GFN1-xTB (tight binding) predicts that Al<sub>4</sub>In<sub>3</sub>P<sub>3</sub>As<sub>4</sub> (R3m, no. 160) (at 4.5 gigapascals) has a mean atomic volume of 22 Å³/atom. GGA-PBEsol gives Ga<sub>2</sub>Cd<sub>4</sub>O<sub>7</sub> (P6<sub>3</sub>/mmc, no. 194) a mean atomic volume of 14 Å³/atom. GGA-PBE predicts that Ni<sub>2</sub>Fe<sub>2</sub>O (Cmmm, no. 65) (remark: doubtful: it includes the strain energy of another functional's geometry) has a formation energy per atom of -0.2 eV per atom. LAK predicts that MgCr2S4 (Fd-3m) has a magnetization M of 0.9 μB per atom.